At the PBEsol level, the (001) facet of WCr₂Si₆ (tungsten chromium silicide) (C222, orthorhombic) (19.2 Å slab) (remark: doubtful) shows a work function of 4.31 eV.